Calculated properties

Bi substituting for Si (site 2 of 3) in Sn3Si3N8 (space group Pm) (1 in 6) was studied in DFT-r2SCAN (remark: doubtful), where its net spin moment of the cell equals 0.499 μB and its largest spin moment on one atom equals 0.098 μB.

Neutral V_Cr in Cr1 Na1 Se2 (space group R-3m) (periodic cell with 28 atoms) was studied in r2SCAN+rVV10, where its net spin moment of the cell equals 15 μB and its largest spin moment on one atom equals 3.018 μB.

Within DFT (LDA), a neutral Sb vacancy (site 2 of 3) in ScSb3Se4Te2 (space group Cm) (30-atom cell) (remark: doubtful) is found to have a net spin moment of the cell of 0.000 μB and a largest spin moment on one atom of 0.000 μB.

Sb substituting for Te (site 1 of 2) in Cd5SSe2Te2 (space group R3m) (25% Sb) was studied in DFT-PBE (remark: doubtful), where its net spin moment of the cell equals 0.160 μB and its largest spin moment on one atom equals 0.056 μB.

Neutral V_Mg (site 5 of 5) in Mg5 O6 Zn1 (space group Cm) (periodic cell with 36 atoms) was studied in DFT-PBEsol, where its net spin moment of the cell equals 2 μB and its largest spin moment on one atom equals 0.178 μB.

Within DFT-PBEsol, Sb_Ge in Bi2 Ge1 O5 (space group Cmc2_1) (1 in every 4 substituted) is found to have a net spin moment of the cell of 1 μB and a largest spin moment on one atom of 0.188 μB.

Within DFT-PBE, S_Cl in Cl1 Fe1 P1 (space group Pmn2_1) (doped with 25% sulfur) is found to have a net spin moment of the cell of 1 μB and a largest spin moment on one atom of 0.579 μB.

Sb_S in C1 Cs1 N1 S1 (space group Pnma) (doped with 25% antimony) was studied in DFT-r2SCAN, where its net spin moment of the cell equals 1 μB.

Within PBEsol+D3(BJ), a neutral O interstitial in Cu2O (space group Pn-3m) (24-atom cell) (remark: doubtful: the moment doesn't fit the electron count, so bands are partly filled on this k-mesh) is found to have a net spin moment of the cell of 1.748 μB and a largest spin moment on one atom of 0.335 μB.

Si substituting for Al in Al2PSb (space group P-4m2) (1 in 16) was studied in DFT-PBE (remark: doubtful: the moment doesn't fit the electron count, so bands are partly filled on this k-mesh), where its net spin moment of the cell equals 0.703 μB and its largest spin moment on one atom equals 0.072 μB.

Within DFT-r2SCAN, Ti substituting for Bi (site 1 of 2) in Bi2GaAlO6 (space group R3) (1 in 8) is found to have a net spin moment of the cell of 1 μB and a largest spin moment on one atom of 0.707 μB.

Within DFT-PBE, Li substituting for Zn in MgZnO2 (space group P3m1) (under +0.8% of biaxial strain in the (0001) plane, 1 in 9) (remark: doubtful: the moment doesn't fit the electron count, so bands are partly filled on this k-mesh) is found to have a net spin moment of the cell of 0.622 μB and a largest spin moment on one atom of 0.056 μB.

Neutral Cu_i in lithium selenide (Li2Se) (space group Immm) (+0.5% biaxial strain in the (110) plane, 24-atom supercell) was studied in DFT (LDA) (remark: doubtful), where its net spin moment of the cell equals 0.001 μB and its largest spin moment on one atom equals 0.000 μB.

Within DFT-PBEsol, neutral V_Fe in ε-iron monosilicide (space group P2_13) (periodic cell with 32 atoms) is found to have a net spin moment of the cell of 2 μB and a largest spin moment on one atom of 0.544 μB.

Within DFT-PBEsol, neutral V_Mg in Cd1 F4 Mg1 (space group Cmmm) (biaxially strained by +1.5% in the (010) plane (tetragonal {110}), cell of 24 atoms) is found to have a net spin moment of the cell of 2 μB and a largest spin moment on one atom of 0.178 μB.

Within DFT-PBE, Ga substituting for Zn in MgZnF4 (space group Cmmm) (1 in 4) (remark: doubtful: the moment doesn't fit the electron count, so bands are partly filled on this k-mesh) is found to have a net spin moment of the cell of 0.652 μB and a largest spin moment on one atom of 0.315 μB.

As_Si (site 5 of 9) in Ge1 Si3 (space group P3m1) (1 in every 27 substituted) was studied in DFT-r2SCAN (remark: doubtful), where its net spin moment of the cell equals 0.250 μB and its largest spin moment on one atom equals 0.016 μB.

Within DFT-PBEsol, In_Sn in K1 Li1 N2 Sn1 (space group P-4m2) (doped with 16.7% indium) (remark: doubtful: two programs disagree under PBEsol) is found to have a net spin moment of the cell of 1 μB.

I_Se (next to 3 Bi) in a sheet of Bi3 Sb1 Se3 Te3 (1 in every 6 substituted) was studied in DFT-HSE06 (remark: doubtful), where its net spin moment of the cell equals 0.000 μB and its largest spin moment on one atom equals 0.000 μB.

Se_As (site 2 of 2) in Al3 As1 N1 P1 (space group P3m1) (1 in every 8 substituted) was studied in WC (remark: doubtful: the moment doesn't fit the electron count, so bands are partly filled on this k-mesh), where its net spin moment of the cell equals 0.773 μB and its largest spin moment on one atom equals 0.109 μB.

Within DFT-r2SCAN, Bi substituting for Cd in Mg2Cd2SeTe3 (space group C2) (1 in 8) is found to have a net spin moment of the cell of 1 μB and a largest spin moment on one atom of 0.301 μB.

Within DFT-r2SCAN, neutral V_W (6-fold site) in Cu1 Ga1 O8 W2 (space group P2) (periodic cell with 24 atoms) is found to have a net spin moment of the cell of 2 μB and a largest spin moment on one atom of 0.866 μB.

Within DFT-r2SCAN, substitutional vanadium on the Hf site in Hf1 O4 Sn1 (space group I4_1/amd) (1 in every 4 substituted) is found to have a net spin moment of the cell of 1 μB and a largest spin moment on one atom of 1.018 μB.

Within DFT-PBEsol, B_Si in Mg1 O4 Si1 Zn1 (space group Imma) (1 in every 8 substituted) is found to have a net spin moment of the cell of 1 μB and a largest spin moment on one atom of 0.082 μB.

Neutral V_Mn in Li2 Mg1 Mn3 O8 (space group R-3m) (periodic cell with 28 atoms) was studied in DFT-PBE, where its net spin moment of the cell equals 11 μB and its largest spin moment on one atom equals 2.333 μB.

Se_Br in Br1 Cl1 V1 (space group Cm) (1 in every 12 substituted) was studied in vdW-DF2, where its net spin moment of the cell equals 0.991 μB and its largest spin moment on one atom equals 2.754 μB.

Cu substituting for Ni in MnNiF4 (space group Cmmm) (1 in 4) was studied in DFT-PBEsol, where its net spin moment of the cell equals 13 μB and its largest spin moment on one atom equals 3.965 μB.

Within revPBE, neutral V_N in 3C-aluminum nitride (periodic cell with 54 atoms) is found to have a net spin moment of the cell of 0.999 μB and a largest spin moment on one atom of 0.111 μB.

Within DFT-PBE, a neutral P interstitial in In6P5As (space group C222) (24-atom cell) (remark: doubtful) is found to have a net spin moment of the cell of 0.428 μB and a largest spin moment on one atom of 0.054 μB.

A neutral As interstitial in InGaAsSb (space group Pmm2) (32-atom cell) was studied in DFT-HSE06 (remark: doubtful), where its net spin moment of the cell equals 1 μB.

Within PBE+D3(BJ), neutral V_Al (next to 1 Al and 3 S) in Al2 S1 Se1 (space group P-6m2) (+1.5% biaxial strain in the (0001) plane of the ordered structure, 32-atom supercell) (remark: doubtful) is found to have a net spin moment of the cell of 1 μB.

A neutral O interstitial in CsFeS2 (space group Imm2) (32-atom cell) was studied in r2SCAN+rVV10, where its net spin moment of the cell equals 0.000 μB and its largest spin moment on one atom equals 3.264 μB.